| Compound | Space group | Functional | Calculated bandgap energy [eV] |
|---|---|---|---|
| HgCd2S2Se | Cmc21, orthorhombic | M08-SO | 3.13 |